Calculated properties

crystal; space group; method; ion-clamped dielectric constant from the r2SCAN meta-GGA
Sb7As5O18; #7; r²SCAN, on the structure from HSE06+D3; 4.43
HgAlF4; #12; r²SCAN, on the structure from HSE06; 2.40
elpasolite CLYC; #225; r²SCAN, on the structure from r²SCAN+rVV10; 2.87
potassium hexatitanate; #12; r²SCAN, on the structure from HSE06; 3.65
GeOs2AsS2; Cm; r²SCAN, on the structure from r²SCAN; 17.67